Calculated properties

1. Pt2Pd(110) surface [I4/mmm], 9.8 Å thick: HSE (remark: doubtful: it includes the strain energy of another functional's geometry) surface energy σ 1.85 J/m2